Task: estimate the r²SCAN result for ZrPtSi(10-10) (P63mc) (10.9 Å thin film) (remark: doubtful: the cells may differ in a second way, such as a distortion that only some of them made, so their differences needn't come from the stated change).
Answer: work function Φ 4.6 eV

Task: estimate the PBEsol result for the (100) surface of TaCo4Al3 (I4/mmm) (4.1 Å film).
Answer: work function Φ 4.8 eV

Q: What does HISS give for AgCu6(100) (Immm) (5.3 Å thin film)?
A: The work function Φ is 4.3 eV.

Task: estimate the PBEsol result for the (110) surface of WMo2Co2 (I4mm) (10.9 Å film) (remark: doubtful).
Answer: work function Φ 4.9 eV

Task: estimate the r²SCAN result for Ti4AuIn3(110) (P4/mmm) (6.2 Å thin film).
Answer: work function Φ 4.2 eV

Q: What does PBEsol give for Mg3La3IrPd2(10-10) (P-62m) (6.5 Å thin film)?
A: The work function Φ is 3.0 eV.

Task: estimate the HSE06 result for Co3NiCu2(11-20) (P-6m2) (7.4 Å thin film).
Answer: work function Φ 4.3 eV

Q: What does r²SCAN give for VW3(110) (Fm-3m) (8.8 Å thin film)?
A: The work function Φ is 4.8 eV.

Q: What does TASK give for Nb2Si(101) (I4/mcm) (7.8 Å thin film)?
A: The work function Φ is 3.3 eV.

Task: estimate the r²SCAN result for Mg6Rh2Pd(10-10) (P-3m1) (7.8 Å thin film).
Answer: work function Φ 3.8 eV

Q: What does EV93 give for Cl substituting for Te (3-fold site) in a sheet of Sb2Te3 (1 in 36) (remark: doubtful)?
A: The work function Φ is 3.8 eV.

Task: estimate the TM result for HgP2(11-20) (P63/mmc) (9.9 Å thin film).
Answer: work function Φ 4.9 eV

Task: estimate the HISS result for BaPdIn(10-10) (P-62m) (13.4 Å thin film).
Answer: work function Φ 2.0 eV

Task: estimate the vdW-DF3-opt2 result for TiRhCu(110) (I4mm) (4.4 Å thin film).
Answer: work function Φ 4.7 eV

Q: What does HSE06 give for MgYPt2(110) (Fm-3m) (9.4 Å thin film)?
A: The work function Φ is 3.4 eV.

Task: estimate the r2SCAN+SOC result for BaIrRhP2(100) (I-4m2) (3.9 Å thin film) (remark: doubtful: the cells may differ in a second way, such as a distortion that only some of them made, so their differences needn't come from the stated change).
Answer: work function Φ 4.4 eV

Q: What does HSE06 give for Mn4CuS8(001) (F-43m) (9.2 Å thin film) (remark: not the ground state)?
A: The work function Φ is 5.8 eV.

Task: estimate the optPBE-vdW result for Fe2Pd7(001) (Fmmm) (11.6 Å thin film).
Answer: work function Φ 5.0 eV

Task: estimate the LDA result for the (100) surface of Sn2Si3C2Ge3 (I-4m2) (7.5 Å film) (remark: doubtful: the cells may differ in a second way, such as a distortion that only some of them made, so their differences needn't come from the stated change).
Answer: work function Φ 4.9 eV

Q: What does r²SCAN give for Zr4NbPd3(110) (P4/mmm) (9.6 Å thin film)?
A: The work function Φ is 3.9 eV.

Task: estimate the rev-vdW-DF2 result for a (100) film of PtSi (about 8 Å thick).
Answer: work function Φ 5.2 eV

Task: estimate the HSEsol result for Au2Al(001) (Pnma) (17.7 Å thin film).
Answer: work function Φ 5.0 eV

Q: What does vdW-DF-C09 give for the (001) surface of Ag3Cu (P4/nmm) (15.3 Å film)?
A: The work function Φ is 4.2 eV.

Task: estimate the vdW-DF2 result for MnFeSi2(100) (P21) (13.3 Å thin film).
Answer: work function Φ 4.2 eV